[r2SCAN] VIr5 [P4/mmm], on the lattice of VPt5 (remark: without LO-TO splitting): highest-frequency Γ mode without LO–TO splitting = 226 1/cm
[PET-OMAD-S (machine-learned potential)] marcasite-type ruthenium dinitride, at 9 GPa (remark: without LO-TO splitting): highest-frequency Γ mode without LO–TO splitting = 1017 1/cm
[r2SCAN] SrAgBi [P63mc, #186] (remark: without LO-TO splitting): highest-frequency Γ mode without LO–TO splitting = 135 1/cm
[r2SCAN+D3(BJ)] ZrSnPtS6 [Cm, #8], same cell size and shape as ZrSnPtSe6 (remark: without LO-TO splitting): highest-frequency Γ mode without LO–TO splitting = 330 1/cm
[GFN1-xTB (tight binding)] B2PAs [P-4m2], +1.5% biaxial strain in the (100) plane (remark: without LO-TO splitting): highest-frequency Γ mode without LO–TO splitting = 728 1/cm
[r2SCAN] BeAg2SnTe4 [I-42m] (remark: without LO-TO splitting): highest-frequency Γ mode without LO–TO splitting = 441 1/cm
[r2SCAN] CuSnBi [F-43m, #216] (remark: without LO-TO splitting): highest-frequency Γ mode without LO–TO splitting = 106 1/cm
[r2SCAN] double perovskite Ba2ScTaO6 (remark: without LO-TO splitting): highest-frequency Γ mode without LO–TO splitting = 816 1/cm
[r2SCAN+rVV10] Bi4S3OCl4 [P3m1, #156] (remark: without LO-TO splitting): highest-frequency Γ mode without LO–TO splitting = 347 1/cm
[r2SCAN] SrCaAu2Zn [Imm2, #44], under uniaxial strain of +2% in the [001] direction (remark: without LO-TO splitting): highest-frequency Γ mode without LO–TO splitting = 159 1/cm
[HSE06] RuPtO4 [Cmmm], at 6 GPa (remark: without LO-TO splitting): highest-frequency Γ mode without LO–TO splitting = 806 1/cm
[PBEsol] Rb3SeO4F [P-43m, #215] (remark: without LO-TO splitting): highest-frequency Γ mode without LO–TO splitting = 829 1/cm
[PBEsol] Ir2CuZn5 [I4/mmm, #139] (remark: without LO-TO splitting): highest-frequency Γ mode without LO–TO splitting = 243 1/cm
[r2SCAN] Cs2BaCl2Br2 [I4/mmm, #139], same cell size and shape as Cs2PbCl2Br2 (remark: without LO-TO splitting): highest-frequency Γ mode without LO–TO splitting = 305 1/cm
[BLYP] Mg2CdZnO4 [P4mm, #99] (remark: without LO-TO splitting): highest-frequency Γ mode without LO–TO splitting = 559 1/cm
[rVV10] Sr2SnI6 [C2/m, #12] (remark: without LO-TO splitting): highest-frequency Γ mode without LO–TO splitting = 142 1/cm
[PBEsol] Sc3GaO [Pmmm, #47] (remark: without LO-TO splitting): highest-frequency Γ mode without LO–TO splitting = 531 1/cm
[PBEsol] Mg2ZnCdPt2O8 [Imm2, #44], under uniaxial strain of +0.5% in the [010] direction (remark: without LO-TO splitting): highest-frequency Γ mode without LO–TO splitting = 666 1/cm
[r2SCAN] Al2GaB2P5 [Cm, #8], under uniaxial strain of +4.5% in the [010] direction (remark: without LO-TO splitting): highest-frequency Γ mode without LO–TO splitting = 694 1/cm
[LDA] lithium aluminum disulfide (LiAlS2) [I-42d, #122] (remark: without LO-TO splitting): highest-frequency Γ mode without LO–TO splitting = 449 1/cm
[rVV10] hafnium nitride iodide (HfNI) [P4/nmm, #129], same cell size and shape as ThNI (remark: without LO-TO splitting): highest-frequency Γ mode without LO–TO splitting = 512 1/cm
[r2SCAN+rVV10] PbZnS2 [Pmn21] (remark: without LO-TO splitting): highest-frequency Γ mode without LO–TO splitting = 347 1/cm
[HSE06] Cu2In3 [P-3m1, #164] (remark: without LO-TO splitting): highest-frequency Γ mode without LO–TO splitting = 163 1/cm
[MACE-MPA-0 (machine-learned potential)] Ti2TaMo3 [P3m1, #156] (remark: without LO-TO splitting): highest-frequency Γ mode without LO–TO splitting = 308 1/cm
[r2SCAN] NaLa2TaS4O2 [P1, #1] (remark: without LO-TO splitting): highest-frequency Γ mode without LO–TO splitting = 647 1/cm
[vdW-DF2] ZrPtPd2 [P4/mmm, #123] (remark: without LO-TO splitting): highest-frequency Γ mode without LO–TO splitting = 167 1/cm
[r2SCAN+D3(BJ)] gamma-InSe [R3m], +1.5% shear strain between [1-100] and [0001] (remark: without LO-TO splitting): highest-frequency Γ mode without LO–TO splitting = 228 1/cm [experiment: unstrained InSe (γ (3R), R3m): highest zone-centre phonon = 225 cm⁻¹ (single crystal, A1 nonpolar mode, Raman scattering)]
[optB88-vdW] SnGe3O6 [R3, #146], at 1 GPa (remark: without LO-TO splitting): highest-frequency Γ mode without LO–TO splitting = 604 1/cm
[MACE-MPA-0 (machine-learned potential)] CaLaRhNi [Amm2, #38] (remark: without LO-TO splitting): highest-frequency Γ mode without LO–TO splitting = 186 1/cm
[PET-MAD-S 1.6 (machine-learned potential)] Rb2Ag2SeTe [P-6m2, #187] (remark: without LO-TO splitting): highest-frequency Γ mode without LO–TO splitting = 156 1/cm
[PBEsol] HfAu4 [I4/m], +0.5% uniaxial strain along [001] (remark: without LO-TO splitting): highest-frequency Γ mode without LO–TO splitting = 142 1/cm
[PET-OMAD-S (machine-learned potential)] Hg4STe3 [Amm2, #38] (remark: without LO-TO splitting): highest-frequency Γ mode without LO–TO splitting = 225 1/cm